Computed values

Task: estimate the LDA (VWN) result for Pt4CoAl3 (space group P3m1).
Answer: density of states within about 0.2 eV of the Fermi level 0.680 states/eV per atom, spin polarisation near the Fermi level -25.94 % and largest spin moment on one atom 0.941 μB

Task: estimate the LAK result for cubic RhO2 (space group Fm-3m).
Answer: density of states within about 0.2 eV of the Fermi level 0.445 states/eV per atom and mean Fermi velocity 4.637 10⁵ m/s

Task: estimate the vdW-DF-cx result for orthorhombic SbB3N4 (space group Pmm2).
Answer: density of states within about 0.2 eV of the Fermi level 0.225 states/eV per atom

Q: What does PBEsol give for Si9C (space group Cm)?
A: The density of states within about 0.2 eV of the Fermi level is 0.056 states/eV per atom.